| crystal | system | theory | calculated direct band gap [eV] |
|---|---|---|---|
| hafnon (HfSiO₄) | (110) face, film thickness 7.0 Å | HSE06@PBE | 6.083 |